- rhombohedral PbZn15Ge16O48 (No. 146): r2SCAN, without spin-orbit coupling, averaged at 300 K, over all directions direction-averaged hole mass 6.27 mₑ
- wurtzite gallium mononitride: r2SCAN+rVV10, without spin-orbit coupling, averaged at 300 K, over all directions direction-averaged hole mass 1.50 mₑ; vs measured: hole mass = 0.8 m_e (wurtzite, approximate)
- ScAl(BO3)2 (R-3): r2SCAN+rVV10, without spin-orbit coupling, averaged at 300 K, over all directions direction-averaged hole mass 2.04 mₑ
- trigonal Hf2(CN2)N2 (No. 164): r2SCAN, averaged at 300 K, over all directions direction-averaged hole mass 1.40 mₑ
- orthorhombic dibarium silicate: r2SCAN+rVV10, averaged at 300 K direction-averaged hole mass 3.65 mₑ
- monoclinic Ga2S3 (Cc): r2SCAN, without spin-orbit coupling, averaged at 300 K, over all directions direction-averaged hole mass 1.47 mₑ
- chalcopyrite silver gallium disulfide: r2SCAN, averaged at 300 K, over all directions direction-averaged hole mass 1.02 mₑ
- wurtzite gallium monophosphide (No. 186): r2SCAN, without spin-orbit coupling, averaged at 300 K, over all directions direction-averaged hole mass 0.61 mₑ; vs measured: GaP (F-43m): hole mass = 0.5 m_e (mean value)
- Ba2(O2)F2 (C2/m): r2SCAN+rVV10, averaged at 300 K direction-averaged hole mass 3.51 mₑ
- trigonal Sc2MoO6 (No. 150): r2SCAN+U, without spin-orbit coupling, averaged at 300 K, over all directions direction-averaged hole mass 5.69 mₑ
- PrMnO4 (P21/c): r2SCAN+rVV10, without spin-orbit coupling, averaged at 300 K, over all directions direction-averaged hole mass 1.93 mₑ
- rhombohedral C3A (Ca3Al2O6) (No. 166): r2SCAN+rVV10, averaged at 300 K direction-averaged hole mass 2.14 mₑ